Computed values

trigonal SnMoS4 (P3m1, #156)
functional: rev-vdW-DF2
density of states within about 0.2 eV of the Fermi level: 0.228 states/eV per atom

palladium, -3% biaxial strain in the (110) plane
functional: r²SCAN
density of states within about 0.2 eV of the Fermi level: 1.875 states/eV per atom
mean Fermi velocity: 3.257 10⁵ m/s
energy relative to the unstrained cell: 17.05 meV/atom
mean in-plane stress, positive in tension: -6.229 GPa

Lu2AgTl (Fm-3m)
functional: rev-vdW-DF2
density of states within about 0.2 eV of the Fermi level: 0.723 states/eV per atom
mean Fermi velocity: 2.776 10⁵ m/s

orthorhombic HfTiFe2H2 (Amm2, #38), +0.8% biaxial strain in the (001) plane
functional: PBE
density of states within about 0.2 eV of the Fermi level: 0.775 states/eV per atom
spin polarisation near the Fermi level: -10.01 %
energy relative to the unstrained cell: 1.174 meV/atom
mean in-plane stress, positive in tension: 2.285 GPa

orthorhombic NbTi3Si4 (Pmmm, #47)
functional: WC
density of states within about 0.2 eV of the Fermi level: 0.582 states/eV per atom

MnCoPdNi (Pmmm), -3% biaxial strain in the (100) plane
functional: r²SCAN
density of states within about 0.2 eV of the Fermi level: 0.506 states/eV per atom
mean Fermi velocity: 4.831 10⁵ m/s
spin polarisation near the Fermi level: -45.32 %
largest spin moment on one atom: 3.729 μB

rhombohedral ZrCoGe2Si2 (R3m, #160)
functional: PW91
density of states within about 0.2 eV of the Fermi level: 0.313 states/eV per atom

Ti2NbMoC4 (R3m), +6.75% shear strain between [0001] and [1-100]
functional: PBE
density of states within about 0.2 eV of the Fermi level: 0.388 states/eV per atom
energy relative to the unstrained cell: 30.04 meV/atom
shear stress: 13.34 GPa